{"formula": "Ni₂Pt", "sg": "P2₁/m", "xc": "r2SCAN", "electronic density of states near the Fermi level (within about 0.2 eV) [states/eV per atom]": 0.847, "spin polarization near the Fermi level [%]": -63.84, "largest single-site spin moment (m_max) [μ_B]": 0.951}
{"formula": "LiYGa4", "sg": "P-6m2", "xc": "PBE", "electronic density of states near the Fermi level (within about 0.2 eV) [states/eV per atom]": 0.099}
{"formula": "NaYAgIn", "case": "(110) film, about 8 Å thick, with Cd for the outermost In", "xc": "LDA", "electronic density of states near the Fermi level (within about 0.2 eV) [states/eV per atom]": 0.804}
{"formula": "La₃Mg", "case": "slab model of the (111) surface, thickness ≈ 12 Å, Y substituted for the outermost La", "xc": "PBEsol", "remark": "doubtful", "electronic density of states near the Fermi level (within about 0.2 eV) [states/eV per atom]": 1.668}